Simulation summary

[BEEF-vdW on rev-vdW-DF2 geometries] clean Ir(111), ordered monolayer of the amine C8H19N (R-NH2 → RNH2*, R = octyl) (remark: this kind of calculation missed its lab check): grafting density σ with minimum energy per molecule (σ = 3.93, 4.49 or 5.24) = 3.93 molecules/nm²